r²SCAN+rVV10 with HSE06 band edges predicts that a bilayer with CdI2 on top of HfS2 has a barrier height for electrons going from the bottom layer to the top layer of 1.32 eV.
r²SCAN+rVV10 with HSE06 band edges gives a bilayer with WSSe on top of TiNBr (remark: unreliable, as it has next to no gap) a barrier height for electrons going from the bottom layer to the top layer of 1.69 eV.